At the r2SCAN+rVV10 level, NaAl2TaN4 in R-3m shows a magnetic moment per atom of 0.0 μ_B/atom. At the DFT-r2SCAN level, Ba3SrIn2Ta2O12 in Pn-3m shows a magnetic moment per atom of 0.0 μ_B/atom. At the DFT-r2SCAN level, LiCuSi2B12 in R3m shows a magnetic moment per atom of 0.0 μ_B/atom. At the DFT-HSE06 level, Cu4ZnSi2S7 in Cc shows a magnetic moment per atom of 0.0 μ_B/atom. At the DFT-r2SCAN level, AlSi6 in P-3m1 shows a magnetic moment per atom of 0.0 μ_B/atom. At the DFT-r2SCAN level, Pr2ScNbO7 in Imma (remark: 4f moments left out) shows a magnetic moment per atom of 0.0 μ_B/atom. At the DFT-r2SCAN level, Sc9Ge11 in Pmmn shows a magnetic moment per atom of 0.0 μ_B/atom. According to DFT-r2SCAN, SnAs2O7 in P212121 has a magnetic moment per atom of 0.0 μ_B/atom. According to DFT-r2SCAN, Fe4GaAl6 in I4mm has a magnetic moment per atom of 0.0 μ_B/atom. At the r2SCAN+U level, Rb5AuPu6Cl36 in R3 (remark: the magnetic order is undecided) shows a magnetic moment per atom of 0.0 μ_B/atom. According to r2SCAN+rVV10, InSbF6 in R-3 has a magnetic moment per atom of 0.0 μ_B/atom. At the DFT-r2SCAN level, SrSc4InON2 in Cmcm (remark: the magnetic order is undecided) shows a magnetic moment per atom of 0.1 μ_B/atom. At the DFT-PBEsol level, ZrRuB in Pmma shows a magnetic moment per atom of 0.0 μ_B/atom. At the DFT-r2SCAN level, LaFeOsSi2 in I-4m2 shows a magnetic moment per atom of 0.0 μ_B/atom. At the DFT-r2SCAN level, Ta11Ru6Hg2 in I4/mmm shows a magnetic moment per atom of 0.0 μ_B/atom. At the DFT-r2SCAN level, D022 Mn3Ge shows a magnetic moment per atom of 0.3 μ_B/atom. Experimentally, it has a saturation moment per atom of 0.23 μB (D0_22, 298 K, composition Mn3.4Ge). According to DFT-r2SCAN, HfZrSe in P4/nmm (remark: the magnetic order is undecided) has a magnetic moment per atom of 0.0 μ_B/atom. At the DFT-r2SCAN level, Zr8Ru7OsTe8 in F-43m shows a magnetic moment per atom of 0.0 μ_B/atom. At the r2SCAN+rVV10 level, RbK5Si12O27 in P321 shows a magnetic moment per atom of 0.0 μ_B/atom. According to DFT-r2SCAN, strontium peroxide (SrO2) in Immm has a magnetic moment per atom of 0.0 μ_B/atom. According to r2SCAN+U, Mg4Mo2O9 in C2/c has a magnetic moment per atom of 0.1 μ_B/atom. At the DFT-r2SCAN level, CuAl in Pmma shows a magnetic moment per atom of 0.0 μ_B/atom. According to DFT-r2SCAN, Mg2Ti3Pd17Au6 in P4/mmm has a magnetic moment per atom of 0.0 μ_B/atom. According to r2SCAN+rVV10, half-Heusler zirconium nickel tin in F-43m has a magnetic moment per atom of 0.0 μ_B/atom.